With PBE, we obtain for tetragonal Li$_6$CdO$_4$ [P4$_2$/nmc] (on the lattice of Li6ZnO4) an electron effective mass of 0.57 m0.